Simulation summary

hcp Al, neutral Al self-interstitial (Al(i)), periodic cell with 72 atoms
functional: GGA-PBEsol
maximum change in position of a host atom: 1.393 angstrom

TaNbC2 (R-3m), neutral H interstitial, 28-atom cell
functional: GGA-PBEsol
maximum change in position of a host atom: 0.155 angstrom

trigonal NbSnS4 (P3m1), neutral S self-interstitial (S(i)), periodic cell with 24 atoms
functional: r²SCAN+D3(BJ)
maximum change in position of a host atom: 1.095 angstrom

monoclinic NbAs2 (C2/m), neutral B interstitial defect (B(i)), periodic cell with 36 atoms
functional: GGA-PBE
maximum change in position of a host atom: 0.383 angstrom

monoclinic Cr2F5 (C2/c), neutral Cu interstitial defect (Cu(i)), periodic cell with 28 atoms
functional: r²SCAN
maximum change in position of a host atom: 0.217 angstrom

WN (P63mc), neutral N interstitial, 36-atom cell
functional: GGA-PBEsol
maximum change in position of a host atom: 1.438 angstrom

rhombohedral TiVCN (R3m), neutral H interstitial defect (H(i)), periodic cell with 28 atoms
functional: GGA-PBE
maximum change in position of a host atom: 0.195 angstrom

rhombohedral LaOF, neutral Cu interstitial defect (Cu(i)), periodic cell with 24 atoms
functional: r²SCAN
maximum change in position of a host atom: 0.084 angstrom

monoclinic GeSi2N4 (P21/m), neutral H interstitial defect (H(i)), periodic cell with 28 atoms
functional: GGA-PBE
maximum change in position of a host atom: 0.678 angstrom

Al2CTe (R3m), neutral Te interstitial, 28-atom cell
functional: GGA-PBEsol
maximum change in position of a host atom: 1.847 angstrom

InGaAl2Se6 (R3), neutral H interstitial, 30-atom cell
functional: GGA-PBEsol
maximum change in position of a host atom: 0.416 angstrom

monoclinic CsNaH2O2 (Pm), neutral Na self-interstitial (Na(i)), periodic cell with 48 atoms
functional: GGA-PBE
maximum change in position of a host atom: 1.020 angstrom

trigonal TlAlPAs (P3m1), neutral Tl self-interstitial (Tl(i)), periodic cell with 36 atoms
functional: GGA-PBEsol
maximum change in position of a host atom: 0.515 angstrom

triclinic SiGe (P1), neutral Ge self-interstitial (Ge(i)), periodic cell with 36 atoms
functional: GGA-PBEsol
maximum change in position of a host atom: 0.163 angstrom

trigonal MgCdZnO3 (P3m1), neutral Li interstitial defect (Li(i)), periodic cell with 36 atoms
functional: GGA-PBEsol
maximum change in position of a host atom: 0.174 angstrom

trigonal GeSi2C2Sn (P3m1), neutral Sn self-interstitial (Sn(i)), periodic cell with 24 atoms
functional: GGA-PBEsol
maximum change in position of a host atom: 2.109 angstrom